First-principles data

Formula & Symmetry & Case & Method & Net spin on the atom (in its Voronoi cell) [electrons] \\
\hline
diamond cubic Si & Fd-3m & interstitial Ru, charge +1, spin 1/2, about D2d symmetry, nucleus: Si with 4 Si at 2.33 to 2.36 Å, 4.8 Å from the atom with the most spin, mean of 4 alike & PBEsol on HSE06 geometries & 0.003 \\